Simulation summary

GGA-PBEsol run on Mg2ZnAs2 (I4/mmm) finished: V/N = 22.9 Å³/atom
rVV10 run on trigonal In5SbSe2Te7 (P3m1, No. 156) finished: V/N = 31.2 Å³/atom
GGA-PBE run on rhombohedral Cr3FeSi4 (R3, No. 146), +2.4% biaxial strain in the (0001) plane (remark: doubtful) finished: strain energy = 16.03 meV per atom
PET-OMat-S (machine-learned potential) run on trigonal Fe3CoMn2 (P3m1, No. 156) finished: elastic stiffness c44 = 99.86 GPa, Poisson's ratio (Voigt–Reuss–Hill average) = 0.217, polycrystalline P-wave velocity = 5.976 km s⁻¹, transverse sound velocity vt of the polycrystalline aggregate = 3.593 km s⁻¹, elastic-constant Debye temperature TD = 543.4 K